We ran r2SCAN+rVV10 on C$_{12}$H$_{16}$N$_{2}$OS (P$\bar{1}$, triclinic) and found that its computed band gap is 3.30 eV.

We ran HSE06 on V$_{3}$SIBr$_{6}$ (Cm, monoclinic) and found that its computed band gap is 2.07 eV.

We ran HSE06 on CeCsS$_{3}$ (C2/m, monoclinic) and found that its computed band gap is 1.30 eV.

When skutterudite Os$_{4}$ThP$_{12}$ is calculated with HSE06, the computed band gap is 0.71 eV.